ordered Ga0.125Al0.875N [#8], silver-on-gallium substitution, ordered phase of the alloy / DD-RSH-CAM (remark: a further charge may be stable) / highest thermodynamically stable charge state 4 e / lowest stable charge state q -2 e
elementary reaction cyclo[CCHCHCHCH]_ads → cyclo[CCCHCHCH]_ads + H_ads over Al-terminated D023-type ZrAl3(110) / optB88-vdW//rev-vdW-DF2 (remark: not checked against measurements) / reaction energy for separately adsorbed reactants and products 0.04 eV
the aqueous cleavage of the Si-B bond of SiF3-BH3⁻ (a cluster model of boron-doped silicon) by OH⁻, 3 further explicit waters, etchant at 1 mol/L, associative path / DLPNO-CCSD(T)/CBS//B3LYP-D4 plus ωB97M-V/SMD solvation (remark: this method missed its lab check; in ωB97M-V/SMD it lies below a neighboring minimum, so is no barrier from that side; continuum solvation is poor at so high a charge) / Gibbs free energy of the fourth transition state (Si-B bond cleavage) relative to the separated reactants at 25 °C 3.1 kJ/mol
Co interstitial in a-Y2Si2O7, q = +1, midgap Fermi level, mean over the most stable site in each supercell / DD-PBE0 on r²SCAN geometries (remark: not checked against measurements; a learned potential made the glass) / solution energy (atomic Co reference) -2.56 eV
SiO2 on the polar planes of Al0.25Ga0.75N, N atom (bonded to 2 Al at 1.88 to 1.89 Å and 1 Ga at 1.93 Å; 0.0 Å from the defect's centre; 1.0 Å into the Al0.25Ga0.75N from the interface at the N face (000-1) of Al0.25Ga0.75N) at an N dangling bond (backed by two Al and one Ga) (charge 0; spin moment 1 μB; 1.0 Å into the Al0.25Ga0.75N from the interface at the N face (000-1) of Al0.25Ga0.75N) in a stack / HSE (remark: one small model of the interface) / q_N (IAO, ground state) -0.67 e
amorphous InGaO_x (In/Ga = 1/5), Ga atom (bonded to 4 O; 2.54 Å from the defect) at an O vacancy holding one H (charge -1; as H on metal; the missing O was bonded to 1 In and 2 Ga; nearest metals Ga at 1.4 Å, Ga at 1.6 Å, In at 2.4 Å, Ga at 2.8 Å and Ga at 3.4 Å) / HSE06 on r²SCAN geometries (remark: such values missed their lab check; a learned potential made the glass; metals trap two of the electrons, and in HSE06 such forms are almost never as stable as charge +1) / ⁷¹Ga QCC (C_Q) 22.6 MHz
reaction in which OH⁻ cleaves the Hf–N bond of HfF3-NH2, a model fragment of an oxidised hafnium nitride surface, in an aqueous medium, microsolvated by 3 additional H2O, c(etchant) = 1 mol/L, bond hydrolysis / ωB97M-V/SMD//B3LYP-D4 (remark: this method missed its lab check; the metal has fewer neighbors than in many solids, so may react far more easily than its film; the metal may hold too few waters; ωB97M-V's barriers on metals are below measured ones) / gas-phase electronic contribution to ΔG‡ at 25 °C 54.8 kJ/mol / ΔΔG‡_solv (continuum model, 25 °C) -14.3 kJ/mol / zero-point vibrational energy (ZPVE) contribution to the Gibbs energy of activation at 25 °C 3.0 kJ/mol / thermal correction to ΔH‡ at 25 °C (ZPE not included) -3.7 kJ/mol / entropy correction (-TΔS) to the Gibbs activation energy at 25 °C 9.6 kJ/mol
wurtzite GaN [#186], osmium-on-gallium substitution, charge 0, spin 1/2, about Cs symmetry, nucleus: Ga with 4 N at 1.94 to 1.97 Å, 3.32 Å from the atom with the most spin, mean of 2 alike / HSE (remark: the isotropic part lacks core polarization) / isotropic hf interaction constant a of ⁶⁹Ga 30.8 MHz / Ga-69 dipolar hyperfine constant A_dip (A∥ = A_iso + 2A_dip) 1.63 MHz